DFT results

We ran PBE0-D3(BJ)//ωB97X-D3(BJ) on the gas-phase dissociative ionization e⁻ + GaMe(OEt) → GaMe⁺ + OEt + 2 e⁻ (remark: not checked against measurements; a structure keeps a stray imaginary mode) and found that its minimum energy thermochemically required for the reaction at 0 K is 9.92 eV.
When tBuCOOH adsorbed on 4H-SiC(0001), with one OH on each top Si atom (coverage 1.02 per nm², intact) is calculated with r2SCAN+rVV10 (remark: an idealized termination), the surface preparation energy (distortion to the adsorption geometry) is 0.18 eV, the deformation energy of the adsorbate is 0.05 eV, the adsorbate-surface interaction energy E_int at the adsorbed geometry is -0.99 eV and the Ec^nl contribution to E_ads is -0.30 eV.
We ran r2SCAN+rVV10 on a free-standing (001) film of 3 cation layers cut from polar orthorhombic (Pca21) HfO2 (polar axis c, 1×2 cell, with 1 × (O²⁻ added on the positive face and O²⁻ taken off on the negative face) per 52 Å² cell) (remark: the same calculation in HSE06 missed its lab check; it may have no barrier to the lower form; only metastable; the k-mesh can miss a band edge) and found that its depth of the bulk valence band maximum below the vacuum level of the positive polar face is 8.65 eV and its ionization energy from the bulk VBM at the negative polar surface is 7.88 eV.
When gaseous MoO2H2 (name: dihydridodioxomolybdenum) is calculated with ωB97M-V without VV10//ωB97X-D3(BJ) (remark: not checked against measurements), the mean static electronic polarisability is 6.91 Å^3.
When dissociative ionization of gaseous CH₂=CF to C₂HF⁺ + H + 2e⁻ by electron impact (parent molecule: 1-fluorovinyl radical) is calculated with B2GP-PLYP-D3(BJ)//ωB97X-D3(BJ) (remark: not checked against measurements), the minimum energy thermochemically required for the reaction at 0 K is 13.20 eV.
We ran r2SCAN+rVV10 on the reaction O-SiH2I* + NH2 → O-SiHI* + NH3 (hydrogen abstraction by a radical; following O-H* + SiH2I2 → O-SiH2I* + HI; the grafted Si is bonded to one O of the surface) on α-cristobalite SiO₂(101) with a single-silanol density of 4.9 nm⁻² (computational cell spanning 1.63 nm^2) and found that its TS bond length of the new N-H bond is 1.64 Å, its saddle-point distance R(Si···H) of the bond broken in the reaction is 1.54 Å and its lower bound on the imaginary frequency of the transition state is 308 1/cm.
We ran r2SCAN meta-GGA on a Ga atom (bonded to 4 O; 3.68 Å from the defect) at an O vacancy holding one H (charge +1; as H on metal; the missing O was bonded to 2 In, 1 Ga and 1 Zn; nearest metals Ga at 1.6 Å, Zn at 2.0 Å, In at 2.2 Å, In at 2.6 Å and Zn at 3.3 Å) in amorphous InGaZnO4 (cooled at 3 K/ps) (remark: not checked against measurements; a learned potential made the glass; without the cell's charged background, about 0.2 eV higher per unit of positive charge; with the core hole its sign may differ) and found that its initial-state contribution to the Ga 1s binding energy shift from the average over Ga atoms in the defect-free film is 0.09 eV and its defect-induced initial-state shift in the Ga 1s binding energy of the same atom is 0.09 eV.
We ran PBEsol (partly with r2SCAN force constants) + T-matrix and Boltzmann transport on Ce on Al's site in alpha-Al2O3 (space group R-3c) (charge +1, no free-carrier scattering, 1e20 defects/cm³, averaged over directions) (remark: the same calculation in r2SCAN missed its lab check on dopants that give free carriers; the defect's scattering is probably a little low; may not be converged in the phonon mesh) and found that its κph at T = 200 K is 36.2 W/m·K, its κph at T = 400 K is 18.5 W/m·K and its κph at T = 600 K is 13.0 W/m·K.
We ran r2SCAN meta-GGA on Ga2O3 (space group C2/m) (β-gallia-type structure, axes b < c < a, β = 104°, in shear on (100) along [001], other stresses relaxed) and found that its Cauchy shear stress τ under 21% shear deformation is 16.4 GPa, its Cauchy shear stress τ under 21.9% shear deformation is 16.4 GPa and its Cauchy shear stress τ under 22.3% shear deformation is 16.2 GPa.
We ran r2SCAN-D4//PBE0-D3(BJ) on the gas-phase reaction Sc(OiPr)3 → Sc(OH)(OiPr)2 + propene (remark: not checked against measurements) and found that its reaction enthalpy at 298 K is 70.9 kJ mol⁻¹.
We ran r2SCAN + harmonic transition-state theory on Cl migration by the interstitial mechanism in Al3Sc (space group Pm-3m) (remark: not checked against measurements; most of the impurity would be trapped at vacancies, so a measured diffusivity would be lower) and found that its base-10 logarithm of the diffusivity D (m²/s) at 100 °C is -14.1, its base-10 logarithm of the diffusivity D (m²/s) at 400 °C is -11.1, its base-10 logarithm of the diffusivity D (m²/s) at 800 °C is -9.7, its diffusion activation energy Q (from the slope of the Arrhenius plot at 400 °C) is 0.50 eV and its log₁₀[D₀/(m² s⁻¹)] at 400 °C is -7.3.
When the initial uptake of SnCl4 with no inhibitor on bare Si(100), with buckled dimers (p(2×2)) versus dried amorphous SiO2, with strained, exposed Si and 1.4 free OH per nm² (precursor partial pressure 10 Pa) is calculated with transition-state theory on rev-vdW-DF2//r2SCAN+rVV10 (no better than guessing on published processes) (remark: this method missed its lab check on sticking probabilities; first steps on ideal surfaces, not a film's selectivity; one patch of a glass that a learned potential made; the slab has a lower form; this approach missed its lab check on selectivity; uptake on bare Si may be too high), the log10 of the uptake rate on bare Si over that on dried SiO2 (250 °C) is 4.4, the log10 of the uptake rate on bare Si over that on dried SiO2 (400 °C) is 4.3 and the log10 of the uptake rate on bare Si over that on dried SiO2 (550 °C) is 4.4.